{"formula": "h-boron nitride", "sg": "P6_3/mmc", "case": "uniaxially strained by +3% along [1-100], zero transverse strain", "xc": "rev-vdW-DF2", "average nearest-neighbor distance ⟨d_NN⟩ [Å]": 1.464, "d_min(N–first shell) [Å]": 1.464, "distance from nitrogen to the furthest atom in its first coordination sphere [Å]": 1.486}
{"formula": "rhombohedral IrCo3GeSi3", "sg": "R3", "case": "at a pressure of 4.5 GPa", "xc": "SevenNet-l3i5 (machine-learned potential)", "lowest Γ-point phonon frequency excluding acoustic modes (imaginary reported as negative) [cm-1]": 101.0}